{"formula": "TaHfO₃N", "sg": "P2₁, no. 4", "xc": "r2SCAN meta-GGA", "E_form [eV atom⁻¹]": -2.94}
{"formula": "AuGd₁₅Ca₈O₃₂", "sg": "Cm, no. 8", "xc": "r2SCAN meta-GGA", "remark": "the magnetic order is undecided", "magnetic moment per atom [μ_B/atom]": 0.84}
{"formula": "Hf₃NiS₆", "sg": "Pnma, no. 62", "xc": "r2SCAN meta-GGA", "bulk modulus [GPa]": 96}
{"formula": "SnNi₂Co₂Mn₂ScSb₂", "sg": "I4̄m2, no. 119", "case": "V_Co⁰ defect", "xc": "r2SCAN meta-GGA", "vacancy-induced change in total magnetic moment [Bohr magnetons]": 2.28}
{"formula": "Lu₂CaO₄", "sg": "Pnma, no. 62", "case": "site: Lu", "xc": "r2SCAN+U, at the ground state's structure", "estimated depth of the Ce³⁺ 5d level below the conduction band edge [eV]": 0.53}
{"formula": "SnAl₂Te", "sg": "I4̄2d, no. 122", "xc": "r2SCAN+rVV10", "E_form [eV atom⁻¹]": -0.14}
{"formula": "(1 0 0)-oriented ScBiBa₂O₆ surface", "sg": "Fm3̄m, no. 225", "case": "against: water", "xc": "band alignment in G0W0 (on r2SCAN's bands)", "remark": "from the mean of two faces 1.6 eV apart; about 1.2 eV less on a face of like energy", "height of the G0W0 conduction band minimum above the proton reduction level at pH 7 [eV]": 1.82}
{"formula": "In₁₂Tl₂Mg₅Si₅Sb₂As₂P₂₀", "sg": "C2, no. 5", "xc": "G0W0 from r2SCAN (with r2SCAN's spin-orbit coupling added)", "calculated lowest direct G₀W₀ quasiparticle gap including SOC [eV]": 1.23, "smallest vertical gap minus band gap by single-shot GW including spin-orbit effects [eV]": 0.03}
{"formula": "chalcopyrite copper aluminum ditelluride", "xc": "HSE06 hybrid DFT", "calculated bandgap energy [eV]": 2.21, "experiment": "band gap 2.06 eV"}
{"formula": "IrNb3Mo2Te8", "sg": "P1", "case": "(010) surface", "xc": "RPBE", "remark": "relaxed again to a volume 8% larger than its try's", "ΔE_H (RPBE) [eV]": -0.22, "ΔE_S (RPBE) [eV]": -0.14, "RPBE adsorption energy of H relative to that of S [eV]": -0.08}
{"formula": "Mn₈Fe₆Si₄Bi₅", "sg": "Cmmm, no. 65", "xc": "r2SCAN meta-GGA", "E_form [eV atom⁻¹]": 0.03}
{"formula": "Al₂Mn₄Bi₂PbCaO₁₆", "sg": "Pm, no. 6", "xc": "r2SCAN+rVV10", "magnetic moment per atom [μ_B/atom]": 0.00}
{"formula": "Ni₅Ge", "sg": "Cmme, no. 67", "xc": "r2SCAN meta-GGA", "spin polarization of the current (negative for minority spin) [%]": 0.00, "minimum plasma frequency over all directions [eV]": 1.98, "plasma frequency maximized over polarization directions [eV]": 2.97, "product of bulk resistivity and electron mean free path [10⁻¹⁶ Ω m²]": 14.5, "ρ × λ (best axis) [10⁻¹⁶ Ω m²]": 11.2, "product of bulk resistivity and mean free path along the least favourable axis [10⁻¹⁶ Ω m²]": 24.3}
{"formula": "Nb₃O₇", "sg": "P2₁/m, no. 11", "xc": "r2SCAN+rVV10", "E_form [eV atom⁻¹]": -2.82}
{"formula": "(1 0 1)-oriented GaMo₃Si₅ surface", "sg": "Pnma, no. 62", "xc": "r2SCAN meta-GGA", "surface energy per unit area [J m⁻²]": 2.20}
{"formula": "TaW2MoTcO15", "sg": "P-1", "xc": "r2SCAN meta-GGA", "cell volume per atom [Å³ per atom]": 14.0}
{"formula": "Ca₈As₂S₅", "sg": "P2₁/c, no. 14", "xc": "HSE06 hybrid DFT", "calculated smallest direct band-gap energy Eg,dir [eV]": 1.90}
{"formula": "Li2ZnSnS4", "sg": "I-4", "xc": "r2SCAN+rVV10", "E_form [eV atom⁻¹]": -1.05}
{"formula": "HfMgCu₂O₄", "sg": "Pnnm, no. 58", "xc": "HSE06 hybrid DFT", "calculated bandgap energy [eV]": 3.60}
{"formula": "Al₉Ir₉Ba₂", "sg": "Amm2, no. 38", "xc": "r2SCAN+rVV10", "E_form [eV atom⁻¹]": -0.82}
{"formula": "MgNa₂O₂", "sg": "Immm, no. 71", "xc": "r2SCAN meta-GGA", "cell volume per atom [Å³ per atom]": 13.9}
{"formula": "Ti₈CsSb₉", "sg": "P6̄m2, no. 187", "xc": "r2SCAN+rVV10", "mass density [g/cm^3]": 6.20, "energy relative to the most stable decomposition products [meV atom⁻¹]": 22, "cohesive energy [eV atom⁻¹]": 4.19, "DOS at EF [per eV per atom]": 0.62}
{"formula": "Zr₅Sc₂GeSe₁₄", "sg": "P1̄, no. 2", "xc": "r2SCAN meta-GGA", "cell volume per atom [Å³ per atom]": 26.5}
{"formula": "V₂ScO₄", "sg": "Fd3̄m, no. 227", "xc": "r2SCAN meta-GGA", "shear modulus G [GPa]": 50, "tensile modulus [GPa]": 139}